Q: What does RPBE + transition-state theory with r2SCAN vibrations give for cobalt disilicide in No. 225 (Si-rich by 0.2 at.%) (remark: the same calculation in r2SCAN missed its lab check on diffusion in compounds; the vibrations may not be converged with the k-points; a lower path may exist)?
A: The log10 D_Co (cm²/s) at 100 °C, net transport, not tracer is -34.7, the log10 D_Co (cm²/s) at 300 °C, net transport, not tracer is -23.8 and the log10 D_Co (cm²/s) at 400 °C, net transport, not tracer is -20.8.